Computed values

Within DFT-r2SCAN, NiTi2O5 (Cmcm, No. 63) is found to have a largest atomic spin magnetic moment of 1.670 Bohr magnetons.
Co2BO3F (Pnma, No. 62) was studied in PBE+U, where its largest atomic spin magnetic moment equals 2.760 Bohr magnetons.
MgNiTi2O6 (R3, No. 146) ((0001) in-plane biaxial strain of -1%) was studied in DFT-HSE06, where its largest atomic spin magnetic moment equals 1.699 Bohr magnetons.
Within DFT-PBEsol, Ru3Ir2Co (C2/m) (-1% biaxial strain in the (100) plane) (remark: doubtful) is found to have a largest atomic spin magnetic moment of 0.122 Bohr magnetons.